Crystal; Symmetry; Functional; Result
MgRh₆Ir; Fm-3m; r²SCAN; "mean Bader basin volume (Mg) 4.8 Å³; mean Bader basin volume (Rh) 15.1 Å³; mean Bader basin volume (Ir) 15.6 Å³"
RbLiSnO₂; C2/m; r²SCAN+rVV10; "electron mass (at 4° from a) 0.65 m_e; electron mass (along b) 0.81 m_e; electron mass (at 4° from the normal to the ab plane) 2.6 m_e"